- bare θ-TaN(0001), ending in Ta, ordered monolayer of the thiol C8H18S (R-SH → RS* + ½ H2, R = octyl), 3.84 molecules per nm², 2 per cell: BEEF-vdW on rev-vdW-DF2 geometries (remark: not checked against measurements) work function of the uncoated surface 5.25 eV
- a-InGaO (In:Ga = 2:1), O atom (bonded to 4 In; 3.37 Å from the defect) at an O vacancy (charge +2; the missing O was bonded to 2 In and 1 Ga; nearest metals Ga at 2.0 Å, In at 2.3 Å, In at 2.6 Å, Ga at 2.9 Å and Ga at 3.7 Å): LAK on r2SCAN geometries (remark: such values missed their lab check; a learned potential made the glass) quadrupole coupling C_Q of ¹⁷O -2.43 MHz
- c-In2O3, substitutional Co impurity at the In site (Co_{In}), charge -1, spin 3/2, on the In site with 6 O at a mean 2.19 Å, about C2 symmetry, nucleus: O with 1 Co at 2.09 Å and 3 In at 2.16 to 2.19 Å, 2.09 Å from the atom with the most spin, mean of 2 alike: r2SCAN on HSE06 geometries quadrupole coupling eQVzz/h of ¹⁷O 1.31 MHz, net spin on the atom (in its Voronoi cell) 0.048 electrons
- HF* → F* + H* on F-precovered Rh(111) (11.9 F atoms/nm²), 1.01 nm² cell: rev-vdW-DF2 (remark: this method missed its lab check on clean surfaces' barriers; an adsorbed state may be short-lived; the barrier may be too high, as the path starts above the reactants' lowest state; a lower path, on which other bonds change too, may exist; only an estimate, as no saddle converged) activation barrier from the adsorbed reactant 2.57 eV
- COOH* on (CH3)3CN-precovered Mo(110), 2.9 (CH3)3CN nm⁻², 1.75 nm² cell: rev-vdW-DF2 shortest bond from adsorbate O to surface Mo 2.16 Å, shortest bond from adsorbate C to surface Mo 2.10 Å, longest O-C bond length within the adsorbate 1.41 Å, O-H bond length within the adsorbate 0.99 Å
- SiHCl3* → SiCl3* + H* on Si-terminated IrSi(011) (b < a < c) with 7.6 Si nm⁻² preadsorbed, 1.57 nm² cell: rev-vdW-DF2 (remark: this method missed its lab check on clean surfaces' barriers) activation barrier from the adsorbed reactant 0.20 eV, energy of the transition state relative to the gas-phase reactant -0.25 eV, energy of the transition state less that on the clean surface, both relative to the gas 0.18 eV
- pristine hexagonal La2O3(0001), N atom (bonded to 2 C and Hf) of intact adsorbed Hf(NMe2)4, coverage 0.83 per nm²: r2SCAN ΔSCF on r2SCAN+rVV10 geometries (remark: not checked against measurements; a little less sure, as it converged slowly) core-level N 1s binding-energy shift (relative to N bonded to 2 C and Hf in gaseous Hf(NMe2)4) -1.19 eV, final-state (screening) part of the N 1s shift (relative to N bonded to 2 C and Hf in gaseous Hf(NMe2)4) -0.88 eV
- hexagonal 2H-WS2 (P63/mmc) with S sites 2.08% occupied by Se (7.7×10²⁰ dopants/cm³), bulk layered crystal, periodic array of neutral dopants, at the undoped r2SCAN+rVV10 lattice, no spin-orbit coupling: HSE06 on r2SCAN+rVV10 geometries (remark: not checked against measurements) band velocity relative to the undoped band's (corrected for the array's band folding, conduction band, at the level that one electron per dopant would reach) 1, spectral weight kept by the unfolded band (conduction band, at the level that one electron per dopant would reach) 99 %, share of the band on Se (conduction band, at the level that one electron per dopant would reach) 0.7 %, share of the band on the replaced atom before doping (conduction band, at the level that one electron per dopant would reach) 0.5 %
- In–O bond cleavage in In(OH)2(H2O)-OIn(OH)2(H2O) (a cluster model of In2O3) by aqueous NH2OH attacking through its O atom, 3 further explicit waters, etchant at 1 mol/L, a path on which the metal first binds the new group: ωB97M-V/C-PCM//B3LYP-D4 (remark: this method missed its lab check; the change with temperature is unreliable; the metal has fewer neighbors than in many solids, so may react far more easily than its film; the metal may hold too few waters; ωB97M-V's barriers on metals are below measured ones; forms with a further bridge, which can be much lower, were left out) log10 of the Eyring rate per bond in s⁻¹ (80 °C, 1 mol/L of etchant) 5.1
- Cu substituting for Sc at the coincidence interface of Al3Sc(111) with N-terminated wurtzite AlN(000-1), one solute atom per 1.16 nm², matched at 4:13 surface cells, rotated by 13.9°, AlN strained by 3.2% and 3.2%: r²SCAN (remark: this method missed its lab check; an idealized interface, with no sites tried inside the AlN; the conductor would break within itself first; the fracture surfaces are metastable; includes a transfer of charge that parted faces wouldn't have) Rice-Wang change in the work of separation per solute atom (negative if embrittling) (solute on the AlN fracture surface) 0.39 eV, change in the work of separation per area (solute on the AlN fracture surface) 0.05 J/m²
- a Si vacancy near the interface of Si3N4 on Si(001), 1.2 Å into the Si from interface 1: HISS (remark: one site in one model; includes a wider rearrangement of the stack; the carrier is trapped on other atoms nearby; the same calculation in HSE06 missed its lab check) transition level above valence band of Si (-1/-2) 1.36 eV
- AlI3* dissociation to AlI2* and I* on the Al/Ir-terminated IrAl(110) surface with 15.6 preadsorbed Ir atoms per nm², 1.02 nm² cell: harmonic transition-state theory on optB88-vdW//rev-vdW-DF2 (remark: the same calculation in rev-vdW-DF2 missed its lab check on clean surfaces' barriers; a bond is so stretched that an adsorbate may be little more than its pieces; an adsorbed state may be short-lived; it may split as it lands; may be too fast, as any rise to the separated fragments isn't counted) log10 of the forward rate constant in s⁻¹ (200 °C) 8.7, log10 of the forward rate constant in s⁻¹ (300 °C) 9.3, log10 of the forward rate constant in s⁻¹ (400 °C) 9.8